DFT results

TaTiCo4Al2 (P4/mmm) was studied in SevenNet-l3i5 (machine-learned potential), where its bulk modulus K equals 178 GPa.
PtZnPb2O6 (R3, No. 146) was studied in r²SCAN (remark: doubtful: the gap is so narrow that the bands may be inverted), where its electron band mass equals 0.89 m_e.
TiAu2In (P4/mmm, No. 123) was studied in GGA-PBEsol, where its formation energy per atom equals -0.3 eV per atom.
Within GGA-PBEsol, Gd3Pt2In3 (P-62m, No. 189) is found to have an electronic DOS in a window of about ±0.2 eV centered on the Fermi energy of 0.616 states/eV per atom, a spin polarisation near the Fermi level of -3.57 % and a maximum spin magnetic moment on a single atom of 6.801 μB.